Computed values

CdGeO₆SiZn (No. 146), +1% uniaxial strain along [0001]
functional: r²SCAN
mean transverse strain: -0.159 %

AuPb₄Rh (No. 97), -1.6% uniaxial strain along [110]
functional: GGA-PBEsol
mean transverse strain: 0.605 %

CuPt-ordered InGaSb2 (R3m), -2.4% uniaxial strain along [0001]
functional: GGA-PBE
mean transverse strain: 0.572 %

C₂SiTi (No. 160), -1% uniaxial strain along [0001]
functional: GGA-PBE
mean transverse strain: 0.221 %

BiMg₂Rb₂Sb (No. 99), -1% uniaxial strain along [001]
functional: GGA-PBE
mean transverse strain: 0.210 %

Co₃Ni₂Pd₅ (No. 156), +3% uniaxial strain along [11-20]
functional: GGA-PBE
mean transverse strain: -1.001 %

GeN₈Si₃SnZr (No. 160), -1.2% uniaxial strain along [0001]
functional: r²SCAN
mean transverse strain: 0.254 %

wurtzite AlAs (P63mc), -0.75% uniaxial strain along [1-100]
functional: DFT-LDA
mean transverse strain: 0.194 %

RuCoNiSi6 (P3m1), +2% uniaxial strain along [1-100]
functional: GGA-PBEsol
mean transverse strain: -0.697 %

Li2TaNbO6 (R-3), -0.5% uniaxial strain along [11-20]
functional: GGA-PBEsol
mean transverse strain: 0.107 %

Cu₂GaMnSe₄ (No. 82), +1% uniaxial strain along [001]
functional: GGA-PBEsol
mean transverse strain: -0.421 %

As₂CaGa₂ (No. 166), +2% uniaxial strain along [11-20]
functional: GGA-PBE
mean transverse strain: -0.456 %

hexagonal BN, +0.75% uniaxial strain along [1-100]
functional: rVV10
mean transverse strain: -0.050 %

Hf5CN4 (I4/mmm), -3% uniaxial strain along [110]
functional: GGA-PBE
mean transverse strain: 0.484 %

GeSiW (No. 153), -0.75% uniaxial strain along [0001]
functional: r²SCAN
mean transverse strain: 0.236 %

Au3In2 (P-3m1), -1% uniaxial strain along [11-20]
functional: GGA-PBE
mean transverse strain: 0.539 %

C₄Ta₃W (No. 166), +1% uniaxial strain along [0001]
functional: GGA-PBEsol
mean transverse strain: -0.285 %

S₂Se₂VW (No. 187), +1% uniaxial strain along [1-100]
functional: PBE+D3(BJ)
mean transverse strain: -0.190 %

CdMn2ZnTe4 (R3m), +1.6% uniaxial strain along [11-20]
functional: GGA-PBE
mean transverse strain: -0.538 %

O₈SiWZr₂ (No. 160), +0.75% uniaxial strain along [0001]
functional: r²SCAN
mean transverse strain: -0.342 %

δ-MoN (No. 186), -1.5% uniaxial strain along [0001]
functional: GGA-PBEsol
mean transverse strain: 0.496 %

ordered Hf₀.₆Zr₀.₄C (No. 166), +1% uniaxial strain along [0001]
functional: GGA-PBEsol
mean transverse strain: -0.218 %

MnSnSe3 (R3), +2% uniaxial strain along [0001]
functional: GGA-PBE
mean transverse strain: -0.341 %

Al₂InN₄Sc (No. 82), -2.4% uniaxial strain along [001]
functional: GGA-PBEsol
mean transverse strain: 0.947 %